Computed values

[r²SCAN] tetragonal Y2Be4O7 (P-4): D_calc = 4.06 g/cm3, formation energy with respect to competing phases = 249 meV per atom, atomization energy per atom = 6.40 eV atom⁻¹
[r²SCAN] tetragonal LaPtAl (I41md): D_calc = 8.43 g/cm3, atomization energy per atom = 5.45 eV atom⁻¹, DOS(EF) = 0.682 per eV per atom
[r²SCAN] cubic ScZr7Co16In8 (Fm-3m): D_calc = 8.48 g/cm3, formation energy with respect to competing phases = 1 meV per atom, atomization energy per atom = 4.63 eV atom⁻¹, DOS(EF) = 0.25 per eV per atom
[GGA-PBE] monoclinic K3Fe2O3(PO4) (Cm): D_calc = 2.75 g/cm3, formation energy with respect to competing phases = 48 meV per atom, atomization energy per atom = 4.69 eV atom⁻¹
[r²SCAN] CsTi2O3F3 (I41): D_calc = 4.07 g/cm3, formation energy with respect to competing phases = -9 meV per atom, atomization energy per atom = 5.80 eV atom⁻¹
[r2SCAN+rVV10] CsTlF3 (I4/m): D_calc = 6.18 g/cm3, atomization energy per atom = 3.64 eV atom⁻¹
[r²SCAN] monoclinic BaTiO3 (P21/c): D_calc = 5.96 g/cm3, formation energy with respect to competing phases = -38 meV per atom, atomization energy per atom = 6.45 eV atom⁻¹; vs measured: BaTiO3 (tetragonal, P4mm): density = 6000 kg/m³
[r²SCAN] LiBSe2 (I-42d): D_calc = 4.10 g/cm3, formation energy with respect to competing phases = 9 meV per atom, atomization energy per atom = 3.87 eV atom⁻¹
[r²SCAN] hexagonal Li3P (P63/mmc): D_calc = 1.47 g/cm3, formation energy with respect to competing phases = -114 meV per atom, atomization energy per atom = 2.83 eV atom⁻¹; vs measured: density = 1.43 g/cm³ (Na3As type, 298 K)
[r2SCAN+rVV10] hexagonal CoSe (P63mc): D_calc = 5.48 g/cm3, atomization energy per atom = 4.10 eV atom⁻¹; vs measured: CoSe (P63/mmc): density = 7.65 g/cm³ (288 to 298 K), cohesive energy = 721 kJ/mol (heats of formation)
[r2SCAN+U] monoclinic Ba2V3O9·H2O (Cm): D_calc = 4.19 g/cm3, formation energy with respect to competing phases = 38 meV per atom
[r²SCAN] orthorhombic Tl2CuO4 (Cmce): D_calc = 9.98 g/cm3, atomization energy per atom = 3.45 eV atom⁻¹, DOS(EF) = 0.022 per eV per atom
[optB86b-vdW] GeAs (R3m): D_calc = 5.07 g/cm3, DOS(EF) = 0.07 per eV per atom; vs measured: GeAs (tetragonal high-pressure phase (distorted NaCl), quenched, I4mm): density = 6.1 g/cm³ (X-ray density)
[r²SCAN] wulfenite (PbMoO4): D_calc = 6.79 g/cm3, formation energy with respect to competing phases = -87 meV per atom, atomization energy per atom = 5.28 eV atom⁻¹; vs measured: density = 6.95 g/cm³ (X-ray density)
[r²SCAN] rhombohedral Tl2HgF6 (R-3m): D_calc = 6.87 g/cm3, atomization energy per atom = 2.90 eV atom⁻¹
[r2SCAN+rVV10] monoclinic Cs3Ni2I7 (Cm): D_calc = 3.89 g/cm3, formation energy with respect to competing phases = 116 meV per atom, atomization energy per atom = 2.81 eV atom⁻¹
[r²SCAN] hexagonal Hf2W3Fe (P63/mmc): D_calc = 15.45 g/cm3, atomization energy per atom = 6.97 eV atom⁻¹, DOS(EF) = 0.557 per eV per atom
[GGA-PBE] orthorhombic NpOsGa (Imma): D_calc = 15.49 g/cm3, formation energy with respect to competing phases = 35 meV per atom, atomization energy per atom = 5.50 eV atom⁻¹, DOS(EF) = 1.86 per eV per atom
[r²SCAN] hexagonal La3FeSb5 (P63/mcm): D_calc = 7.17 g/cm3, atomization energy per atom = 4.16 eV atom⁻¹, DOS(EF) = 0.285 per eV per atom
[r²SCAN] tetragonal Ru2TaSn (I4/mmm): D_calc = 12.97 g/cm3, atomization energy per atom = 6.27 eV atom⁻¹, DOS(EF) = 0.368 per eV per atom
[r²SCAN] tetragonal Ag4SO4 (I-42m): D_calc = 6.31 g/cm3, atomization energy per atom = 3.59 eV atom⁻¹, DOS(EF) = 0.02 per eV per atom
[r²SCAN] tetragonal Cs2CuS2 (I4/mmm): D_calc = 3.30 g/cm3, formation energy with respect to competing phases = 142 meV per atom, atomization energy per atom = 3.09 eV atom⁻¹, DOS(EF) = 0.80 per eV per atom
[r2SCAN+U] orthorhombic MnPoO3 (Pnma): D_calc = 7.90 g/cm3, formation energy with respect to competing phases = 36 meV per atom
[r²SCAN] rhombohedral CaZrN2 (R-3m): D_calc = 4.98 g/cm3, atomization energy per atom = 6.10 eV atom⁻¹
[r²SCAN] tetragonal TlYb2F6 (I-42m): D_calc = 6.45 g/cm3, formation energy with respect to competing phases = 6 meV per atom, atomization energy per atom = 4.93 eV atom⁻¹, DOS(EF) = 1.05 per eV per atom
[r2SCAN+U] Na3Ni3SnO8 (C2/m): D_calc = 4.92 g/cm3, formation energy with respect to competing phases = 75 meV per atom
[r²SCAN] cubic Sr2HgSn (Fm-3m): D_calc = 6.28 g/cm3, formation energy with respect to competing phases = -38 meV per atom, atomization energy per atom = 2.57 eV atom⁻¹
[GGA-PBE] orthorhombic CoBrCl (Pmm2): D_calc = 3.15 g/cm3, formation energy with respect to competing phases = -13 meV per atom, atomization energy per atom = 3.10 eV atom⁻¹
[r²SCAN] MoB (P-6m2): D_calc = 7.81 g/cm3, formation energy with respect to competing phases = 617 meV per atom, atomization energy per atom = 5.82 eV atom⁻¹, DOS(EF) = 0.85 per eV per atom; vs measured: MoB (α, tetragonal, I41/amd): density = 8.77 g/cm³ (theoretical density)
[r²SCAN] tetragonal La3Pt2Si6 (P-4m2): D_calc = 7.28 g/cm3, formation energy with respect to competing phases = 92 meV per atom, atomization energy per atom = 5.55 eV atom⁻¹, DOS(EF) = 0.39 per eV per atom
[r2SCAN+rVV10] rock-salt RbH (Fm-3m): D_calc = 2.73 g/cm3, formation energy with respect to competing phases = -82 meV per atom, atomization energy per atom = 1.86 eV atom⁻¹; vs measured: density = 2.59 g/cm³ (rock salt, X-ray density), cohesive energy = 1.82 eV per atom
[r2SCAN+rVV10] rhombohedral In2Te3 (R3m): D_calc = 5.97 g/cm3, formation energy with respect to competing phases = 28 meV per atom, atomization energy per atom = 2.95 eV atom⁻¹; vs measured: In2Te3 (F-43m): density = 5.798 g/cm³ (X-ray), cohesive energy = 2.72 eV per atom (heats of formation)